DFT results

formula & symmetry & method & min. optical phonon freq. at Γ (imag. as negative) [cm-1] \\
\hline
Mo$_5$TaV$_2$ & I4/mmm & HSE06 & 144.3 \\